First-principles data

Calculations on Ag₂In₂TeS₃ (space group C2) with HSE06+D3 yield a V/N of 25.6 Å³/atom.
With r2SCAN+rVV10, we obtain for NpB₆O₁₂ (space group C2/c) a V/N of 11.1 Å³/atom.